Formula	Symmetry	Method	Remark	E_form [eV per atom]
Al2GaRu12	I4/m	hybrid DFT (HSE06)	doubtful: it includes the strain energy of another functional's geometry	-0.1
CoGeV	Pnma	DFT (PBEsol)	-	-0.4